{"formula": "α-cristobalite SiO2(101) slab with single (Q3) silanols at a coverage of 4.9 nm⁻²", "case": "O atom (in C12H21O5Ti; bonded to O and C; one of 2 alike) of the adsorbed product of the step O-Ti(C5Me5)(OMe)2* + O3 → O-Ti(OMe)2(C5Me5O3)* (earlier: Ti(C5Me5)(OMe)3 binds at O-H and loses OMe as MeOH), surface coverage 0.61 nm⁻²", "xc": "r2SCAN on r2SCAN+rVV10 geometries", "remark": "the product may have lower forms; less sure, as electrons probably drifted into a level that the hole pulls down", "Bader charge on O in the core-hole state, including the charge of the hole [e]": -0.29, "extra electrons in the adsorbate's Bader volumes with the core hole relative to the ground state (overestimate of charge transfer)": 0.09}